formula & system & functional & remark & surface energy per unit area [J/m²] \\
\hline
(110)-oriented chalcopyrite beryllium silicon nitride surface & film thickness 5.8 Å & RPBE & doubtful: it includes the strain energy of another functional's geometry & 2.2 \\